At the HSE level, the (100) facet of tetragonal MnNiCu2 (I-4m2, tetragonal) (5.4 Å film) (remark: doubtful: it includes the strain energy of another functional's geometry) shows an E_surf of 1.47 J m⁻².